Calculated properties

Task: estimate the r2SCAN meta-GGA result for olivine-type ZnEr2S4 (remark: 4f levels left out).
Answer: energy above hull 13 meV/atom and density 5.37 g/cm³

Task: estimate the r2SCAN+rVV10 result for C6H12CuN6O10 [P-1].
Answer: site moments (Cu) 0.71 μB

Q: What does r2SCAN meta-GGA give for InCu4Yb [F-43m]?
A: The formation energy is -0.26 eV/atom.

Task: estimate the r2SCAN+rVV10 result for VTe4I [P-1].
Answer: field gradient Vzz (V) 4.07 ×10²¹ V/m², field gradient's asymmetry (V) 0.24, quadrupole coupling size (V) 5.11 MHz, highest NQR line (V) 1.09 MHz, field gradient Vzz (I) -27.5 ×10²¹ V/m² and field gradient's asymmetry (I) 0.35

Task: estimate the r2SCAN meta-GGA result for Zn2NiTi2 [P4/nmm].
Answer: calculated band gap 0.00 eV

Q: What does r2SCAN meta-GGA give for Mg2YSr [P4/mmm]?
A: The field gradient Vzz (Mg) is 0.00 ×10²¹ V/m².

Q: What does r2SCAN+rVV10 give for CaBaTe2 [R-3m]?
A: The volume is 37.3 Å³/atom.

Task: estimate the r2SCAN meta-GGA result for Al4PdIr2La [R-3m].
Answer: absorption of a small sphere in water (400 to 700 nm) 21 μm²/μm³ and absorption of a small sphere in water (700 to 1350 nm) 5.7 μm²/μm³